{"formula": "Cs2SiF6", "sg": "Fm-3m", "xc": "GW (G0W0 from HSE06)", "computed E_gap [eV]": 11.63}
{"formula": "Hf2AlO", "sg": "P63/mmc", "xc": "MACE-MPA-0 (machine-learned potential)", "heat of formation [eV/atom]": -1.34}
{"formula": "LiAu₇", "sg": "I4/mmm", "xc": "PET-OMat-S (machine-learned potential)", "heat of formation [eV/atom]": -0.19}
{"formula": "Sn₂S₃Te", "sg": "P3m1", "case": "+1.5% [11̄00] uniaxial strain", "xc": "rev-vdW-DF2", "⟨ε_⊥⟩ [%]": -0.541}
{"formula": "PbPd₅As", "sg": "P4/mmm", "case": "lattice fixed to that of Pd₅PbP", "xc": "DFT-r2SCAN", "mean nearest-neighbor separation [Å]": 2.571, "average As-site bond length (8 nearest neighbors) [Å]": 2.475}
{"formula": "ZnMg₃O₄", "sg": "Pmmm", "case": "+1% (100) biaxial strain", "xc": "PET-OMat-S+D3(BJ) (machine-learned potential)", "E_strain [meV atom⁻¹]": 2.142, "half-trace of the in-plane stress tensor (compression negative) [GPa]": 3.577}
{"formula": "Ca2Pd6Ga", "sg": "C2/m", "case": "-1% uniaxial strain along [100]", "xc": "DFT-HSE06", "mean atomic volume [A^3/atom]": 18.2}
{"formula": "CuAgCa₂S₂F₂", "sg": "P4̄m2", "xc": "DFT-HSE06", "mean atomic volume [A^3/atom]": 16.4}